r2SCAN with spin–orbit coupling predicts that holes in the valence band of Ta2Mo2O11 (space group R-3m, #166) has a highest power factor normalised by the relaxation time at 300 K of 29 ×10¹⁰ W/(m K² s), a highest power factor normalised by the relaxation time at 600 K of 35 ×10¹⁰ W/(m K² s) and a highest power factor normalised by the relaxation time at 900 K of 35 ×10¹⁰ W/(m K² s).